Simulation summary

According to hybrid DFT (HSE06), Ca on Al's site next to interstitial H in wurtzite AlN in P63mc (charge -1, spin 1/2, about Cs symmetry, nucleus: N with 4 Al at 1.88 to 1.92 Å, 2.16 Å from the atom with the most spin) (remark: this charge is never the stable one) has an isotropic part of the nitrogen-14 hyperfine tensor of 9.89 MHz, an axial part b of the ¹⁴N hyperfine interaction (A∥ = a<sub>iso</sub> + 2b) of 2.75 MHz, a C<sub>Q</sub>(¹⁴N) of -0.15 MHz, an asymmetry parameter of the electric-field-gradient (EFG) tensor of 0.23, an integrated spin magnetization in the atom's Voronoi volume of 0.048 electrons and a s contribution to the site's PAW-sphere spin magnetisation of 0.004 electrons. According to r²SCAN on HSE06 geometries, a silicon–boron defect pair (Si<sub>B</sub>–B<sub>N</sub>) in h-boron nitride in P6<sub>3</sub>/mmc (at the measured lattice, charge 0, spin 1/2, about Cs symmetry, nucleus: N with 3 B at 1.44 to 1.45 Å, 2.92 Å from the atom with the most spin, mean of 2 alike) (remark: in a test radical the isotropic part was over 25% off the all-electron value) has an isotropic part of the nitrogen-14 hyperfine tensor of 7.63 MHz and an axial part b of the ¹⁴N hyperfine interaction (A∥ = a<sub>iso</sub> + 2b) of 1.93 MHz.